Simulation summary

| formula | space group | system | functional | result |
|---|---|---|---|---|
| PdAuAl2 | P-3m1 | on the lattice of PdAuIn2 | HSE12s | electronic DOS in a window of about ±0.2 eV centered on the Fermi energy 0.389 states/eV per atom; average band velocity magnitude at E_F 9.711 10⁵ m/s |
| MnGdSi | P4/nmm | biaxial ε_∥ = -1%, (100) plane | PBEsol | electronic DOS in a window of about ±0.2 eV centered on the Fermi energy 0.666 states/eV per atom; electron spin polarization in an energy window around E_F -3.78 %; maximum atom-resolved spin moment 6.908 μB; ΔE vs. the undeformed cell 1.591 meV/atom; direction-averaged in-plane stress σ_ip (positive for tension) -1.223 GPa |
| Pd₄Fe₃ | C2/m | - | HSE12s | electronic DOS in a window of about ±0.2 eV centered on the Fermi energy 0.300 states/eV per atom; electron spin polarization in an energy window around E_F -14.77 %; maximum atom-resolved spin moment 3.641 μB |
| Al₆Cu₃Co | P3m1 | - | WC | electronic DOS in a window of about ±0.2 eV centered on the Fermi energy 0.190 states/eV per atom |
| YRh2P2 | P4/nmm | -1% uniaxial strain along [001] | EV93 | electronic DOS in a window of about ±0.2 eV centered on the Fermi energy 0.522 states/eV per atom |
| SbNiF6 | R-3 | at 1.5 GPa | r2SCAN | electronic DOS in a window of about ±0.2 eV centered on the Fermi energy 0.233 states/eV per atom; electron spin polarization in an energy window around E_F -79.18 %; maximum atom-resolved spin moment 1.657 μB |
| Lu4AsSb2Bi | P2/m | - | r2SCAN | electronic DOS in a window of about ±0.2 eV centered on the Fermi energy 0.112 states/eV per atom |
| TaCoNi₂O₆ | R3 | - | r2SCAN+rVV10 | electronic DOS in a window of about ±0.2 eV centered on the Fermi energy 0.416 states/eV per atom; electron spin polarization in an energy window around E_F -96.68 %; maximum atom-resolved spin moment 2.881 μB |